DFT results

With G0W0+BSE, we obtain for monoclinic H₂CdO₂ (ε_biax = +1% in the (001) plane) a refractive index at 589 nm with excitons of 1.903. Experiment gives unstrained H2CdO2 (P-3m1) a refractive index of 1.802 (at 589 nm, middle principal value).